First-principles data

Within r2SCAN, Ga2SnY5 (space group I4/mcm) is found to have an Y 4d orbital occupancy per atom of 1.9, a normalized first moment of the occupied Y 4d projected density of states about EF of -1.64 eV, a Ga 4s orbital occupancy per atom of 1.2, a normalized first moment of the occupied Ga 4s projected density of states about EF of -6.30 eV, a Ga 4p orbital occupancy per atom of 2.5 and a normalized first moment of the occupied Ga 4p projected density of states about EF of -1.70 eV. Bi2MgO6Ti (space group P1) was studied in r2SCAN, where its mean Bader effective charge QB of Bi equals 1.93 e, its mean Bader effective charge QB of Mg equals 1.76 e, its mean Bader effective charge QB of Ti equals 2.27 e and its mean Bader effective charge QB of O equals -1.31 e. F6NiRbRh (space group P312) was studied in r2SCAN+U, where its F 2p orbital occupancy per atom equals 5.6 and its occupied F 2p band center relative to the valence band maximum equals -4.28 eV. AgBiO6Sr3 (space group R-3c) was studied in r2SCAN, where its atomic volume equals 15.5 A^3/atom. La5Sn13 (space group Immm) was studied in r2SCAN, where its unscreened plasma frequency equals 3.65 eV, its vF,rms equals 6.33 ×10⁵ m/s, its ρ·λ equals 26.1 ×10⁻¹⁶ Ω m², its minimum plasma frequency equals 1.42 eV, its maximum Drude plasma frequency equals 4.58 eV and its figure of merit ρλ along the optimal transport axis equals 17.4 ×10⁻¹⁶ Ω m². La4IrAsTe2 (space group P2/m) was studied in r2SCAN+rVV10, where its La 5d orbital occupancy per atom equals 2.0, its La 4f orbital occupancy per atom equals 0.2, its normalized first moment of the occupied La 4f projected density of states about EF equals -2.29 eV, its Ir 5d orbital occupancy per atom equals 8.0, its normalized first moment of the occupied Ir 5d projected density of states about EF equals -2.69 eV and its As 4s orbital occupancy per atom equals 1.5. Within HSE06, RbMgUBr6 (space group P-31c) is found to have a calculated electronic band gap of 3.03 eV. ordered Ba0.5Sr0.5S (space group R3m) was studied in r2SCAN+rVV10 shifted to the HSE06 gap, where its ordinary refractive index at 589 nm equals 2.17 and its refractive index along the c axis at 589 nm equals 2.23. Cs2H7Os (space group C2/c) was studied in r2SCAN, where its me* (DOS) equals 10 m₀, its effective density of states in the conduction band at 300 K equals 8.1e+20 cm⁻³, its spacing of the two lowest conduction bands in the spin channel of the CBM equals 0.00 eV, its effective mass of a hole (m*h) equals 33 m₀, its density of states effective mass of holes equals 13 m₀ and its VB effective density of states at 300 K equals 1.2e+21 cm⁻³. Within r2SCAN, Pt5Cu2Ge (space group Pbam) is found to have a density of states at the Fermi energy of 0.65 per eV per atom. F18Sb3Tl (space group P-3) was studied in r2SCAN+rVV10, where its convex hull distance ΔE_hull equals 0.0 meV/atom, its cohesive energy per atom equals 3.61 eV/atom, its calculated density equals 4.78 g/cm^3 and its ΔEf with SOC equals -2.381 eV/atom. Within r2SCAN+rVV10, C12H18F4O6 (space group P2_12_12) is found to have a F 2p orbital occupancy per atom of 5.3 and an occupied F 2p band center relative to the valence band maximum of -4.48 eV. Ba4In3 (space group C2/c) was studied in r2SCAN, where its mean Bader effective charge QB of Ba equals 0.96 e and its mean Bader effective charge QB of In equals -1.28 e. Within r2SCAN+rVV10, BiRhY2 (space group P2_1/m) is found to have a ρλ along the worst axis of 149 ×10⁻¹⁶ Ω m². Within r2SCAN, NbRuVW (space group F-43m) is found to have an elastic constant C11 of 466 GPa, an elastic constant C12 of 148 GPa and an elastic constant C44 of 93.3 GPa. NiPd3Pt12 (space group P4/mmm) was studied in r2SCAN, where its closest Ni–Pt contact distance equals 2.70 Å, its distance between nearest platinum atoms equals 2.70 Å and its closest Pd–Pt contact distance equals 2.76 Å. Within r2SCAN, Cs3Al2H9 (space group P63/mmc) is found to have a convex hull distance ΔE_hull of 0.0 meV/atom, a cohesive energy per atom of 2.50 eV/atom and a calculated density of 3.05 g/cm^3. CdRuO4 (space group P2/c) was studied in r2SCAN, where its Cd 4d orbital occupancy per atom equals 9.9, its occupied Cd 4d band center relative to the valence band maximum equals -7.34 eV, its Ru 4d orbital occupancy per atom equals 5.4, its occupied Ru 4d band center relative to the valence band maximum equals -5.02 eV, its O 2p orbital occupancy per atom equals 4.9 and its occupied O 2p band center relative to the valence band maximum equals -3.68 eV. Within r2SCAN, Ca2CuGe3 (space group Pmm2) is found to have a C_abs/V of a small sphere in water (400–700 nm) of 9.6 μm²/μm³ and a C_abs/V of a small sphere in water (700–1350 nm) of 8.9 μm²/μm³. Within r2SCAN, ordered Sr0.5Ca0.5AuZn (space group P-3m1) is found to have a closest Au–Zn contact distance of 2.61 Å, a closest Ca–Zn contact distance of 3.16 Å and a closest Sr–Au contact distance of 3.40 Å. PRhSe (space group P2_1/c) was studied in r2SCAN, where its energy separation between the two highest valence bands equals 0.46 eV. NaRe2O2F6 (space group C2/m) was studied in r2SCAN, where its atomic volume equals 13.7 A^3/atom. NiRh4Si2 (space group R-3m) was studied in r2SCAN, where its magnetic polarization J equals 0.17 T and its spin polarization at EF equals -12 %. I5LaSr (space group P2_1/m) was studied in r2SCAN+rVV10, where its convex hull distance ΔE_hull equals 49 meV/atom, its cohesive energy per atom equals 3.72 eV/atom, its calculated density equals 4.81 g/cm^3 and its ΔEf with SOC equals -1.780 eV/atom. Within r2SCAN, Ni4Al3Si (space group R3) is found to have an E_form of -0.63 eV/atom. Mo2Rh3V (space group Cmmm) was studied in r2SCAN, where its closest Mo–Rh contact distance equals 2.68 Å, its closest V–Rh contact distance equals 2.68 Å and its distance between nearest molybdenum atoms equals 2.72 Å. Within r2SCAN, HfLa2MgO6 (space group R-3) is found to have a mean Bader effective charge QB of La of 2.13 e, a mean Bader effective charge QB of Mg of 1.76 e, a mean Bader effective charge QB of Hf of 2.63 e and a mean Bader effective charge QB of O of -1.44 e. Cl2NiO8 (space group R-3) was studied in r2SCAN+rVV10, where its electric field gradient Vzz at Ni equals -1.03 ×10²¹ V/m², its quadrupole asymmetry parameter for nickel equals 0.00, its magnitude of the Ni quadrupole coupling constant equals 4.02 MHz, its maximum nickel nuclear quadrupole resonance (NQR) frequency equals 2.01 MHz, its electric field gradient Vzz at Cl equals -3.40 ×10²¹ V/m² and its quadrupole asymmetry parameter for chlorine equals 0.00. ZnInSn (space group P-1) was studied in r2SCAN, where its Sn 5s orbital occupancy per atom equals 1.7, its normalized first moment of the occupied Sn 5s projected density of states about EF equals -6.73 eV, its Sn 5p orbital occupancy per atom equals 2.6 and its normalized first moment of the occupied Sn 5p projected density of states about EF equals -3.16 eV. Within r2SCAN, CePt2Zn (space group P6_3/mmc) is found to have a Ce 5d PDOS at EF (states/eV/Ce atom) of 0.63, a Ce 4f PDOS at EF (states/eV/Ce atom) of 3.18, a Pt 5d PDOS at EF (states/eV/Pt atom) of 0.18 and a Zn 3d PDOS at EF (states/eV/Zn atom) of 0.010. Within r2SCAN, Nb7Pt (space group R-3m) is found to have an incompressibility of 194 GPa. Within r2SCAN+rVV10, NH4CdCl3-type HfSe3Sr is found to have an electric field gradient Vzz at Sr of -3.10 ×10²¹ V/m², a quadrupole asymmetry parameter for strontium of 0.00, a magnitude of the Sr quadrupole coupling constant of 22.8 MHz, a maximum strontium nuclear quadrupole resonance (NQR) frequency of 3.81 MHz, an electric field gradient Vzz at Hf of 4.72 ×10²¹ V/m² and a quadrupole asymmetry parameter for hafnium of 0.21.